Simulation summary

Task: estimate the HSE06 result for CoPt3Al4 (#146).
Answer: theoretical bandgap energy 0.00 eV

Q: What does HSE06 give for the (001) surface of Ca2Pd6Ga (C2/m) (17.6 Å film)?
A: The electronic DOS in a window of about ±0.2 eV centered on the Fermi energy is 0.252 states/eV per atom.

Task: estimate the HSE06 result for neutral Sb on the Sr site in SrSbO2Cl (#63) (30-atom cell, chemical potentials of the pure elements) (remark: doubtful: it includes the strain energy of another functional's geometry).
Answer: ΔE_f 6.66 eV

Q: What does r2SCAN give for a (1 0 0)-oriented surface of ScRhPtSn (#119) (8.4 Å thick film)?
A: The electronic DOS in a window of about ±0.2 eV centered on the Fermi energy is 0.611 states/eV per atom.

Q: What does r2SCAN give for MgLa12Al3 (#123)?
A: The electronic DOS in a window of about ±0.4 eV centered on the Fermi energy is 1.188 states/eV per atom.

Task: estimate the MACE-MPA-0 (machine-learned potential) result for Fe substituting for In (site 5 of 8) in ordered InP0.125As0.875 (#8) (substitution level 1/16).
Answer: ΔE_sub 1.73 eV

Task: estimate the r2SCAN result for ZnIn3AsTe4 (#1).
Answer: lattice parameter a 6.201 Å, unit-cell edge length b 7.570 Å and lattice parameter c 7.599 Å

Q: What does TM give for Si substituting for Sb (site 1 of 3) in GaAl5As3Sb3 (Pmm2) (1 in 6) (remark: doubtful: it includes the strain energy of another functional's geometry)?
A: The ΔE_sub is 0.91 eV.